crystal, symmetry, system, functional, result
BaIr4Si4, I4/m, "Sb substituting for Si, 1 in 12", rSCAN, electronic density of states near the Fermi level (within about 0.4 eV) 0.279 states/eV per atom
HfZrTiSnS₈, P2/m, -, rev-vdW-DF2, electronic density of states near the Fermi level (within about 0.4 eV) 0.126 states/eV per atom; formation energy referenced to the P2/m phases of HfZrSn₂S₈ and HfZrTi₂S₈ 7.202 meV per atom
BaRh₃Ge₂, P6/mmm, "strontium replacing barium, 1/6 substitution", optB86b-vdW, electronic density of states near the Fermi level (within about 0.4 eV) 0.365 states/eV per atom
MnFeAl₂, I4̄m2, -, DFT (r2SCAN), electronic density of states near the Fermi level (within about 0.4 eV) 0.493 states/eV per atom; spin polarization near EF -56.66 %; largest local spin magnetic moment μ_spin 3.179 μ_B
Pd₂Te₂SeS, -, 2D slab, DFT (LDA), electronic density of states near the Fermi level (within about 0.4 eV) 0.458 states/eV per atom
YbOs₂Si₂, I4/mmm, -, DFT (r2SCAN), electronic density of states near the Fermi level (within about 0.4 eV) 0.422 states/eV per atom
Ba₂Mg₄GaSn₃, P4̄m2, "neutral magnesium vacancy defect (site 3 of 3), supercell of 30 atoms", SOGGA11, electronic density of states near the Fermi level (within about 0.4 eV) 0.427 states/eV per atom
triiron tetraselenide (Fe₃Se₄), R3̄, "nickel replacing iron, 1/12 substitution", DFT (r2SCAN), electronic density of states near the Fermi level (within about 0.4 eV) 0.553 states/eV per atom; spin polarization near EF -3.33 %; net μ_spin per cell 29.88 μ_B; largest local spin magnetic moment μ_spin 2.796 μ_B